Computed values

HSE06 run on H interstitial in 1:1:1 (In:Ga:Mg) amorphous In-Ga-Mg oxide, 154-atom model no. 2 (remark: a learned potential made the glass; not checked against measurements; the RPA puts such levels lower in energy) finished: depth of the (+1/-1) level below the conduction band edge with each charge state at its most stable site and only the hydride counted at -1 = -0.49 eV, E_C − ε(+1/-1) with each charge state at its lowest-energy site = -0.17 eV
r2SCAN+rVV10 run on Se₂W (P6₃/mmc, No. 194), 2H phase, sheared along [2-1-10] on (0001), remaining stresses zero finished: W-Se bond length (most elongated bond of this type) under a shear strain of 0% = 2.531 Å, W-Se bond length (most elongated bond of this type) under a shear strain of 1.4% = 2.532 Å, W-Se bond length (most elongated bond of this type) under a shear strain of 3.5% = 2.533 Å, W-Se bond length (most elongated bond of this type) under a shear strain of 5.2% = 2.533 Å, W-Se bond length (most elongated bond of this type) under a shear strain of 6.1% = 2.533 Å, W-Se bond length (most elongated bond of this type) under a shear strain of 7% = 2.533 Å
transition-state theory on rev-vdW-DF2//r2SCAN+rVV10 run on otherwise unpassivated GaSb(110) surface, reaction In(CH3)2* → InCH3* + CH3* (decomposition of an adsorbed fragment; the group's CH3 moves to a surface Ga atom that is three or more bonds from its site, and its In atom bonds to a surface Ga atom that is bonded to its site) at two bonded surface atoms (Ga-CH3 and Sb-In(CH3)2), 1.58 nm² simulation cell (remark: r2SCAN+rVV10 missed its lab check on barriers; the surface rearranged as it relaxed) finished: log10[k(400 °C)/s⁻¹] = 6.8, log10[k(550 °C)/s⁻¹] = 8.1, log10[k(700 °C)/s⁻¹] = 9.0
r2SCAN+rVV10 run on monoclinic ZrO₂(-111) hydroxylated to 4.5 bridged OH groups/nm², C atom (bonded to 2 H, N and C) of intact adsorbed (3-aminopropyl)triethoxysilane, 0.75 nm⁻² coverage (remark: a bond of the surface opens) finished: shortest C-H bond distance = 1.09 Å, longest C–H bond length = 1.10 Å, bond length d(C-N) = 1.47 Å, carbon–carbon bond length = 1.52 Å, height h above the top non-H atom of the adsorbate-free slab = 1.9 Å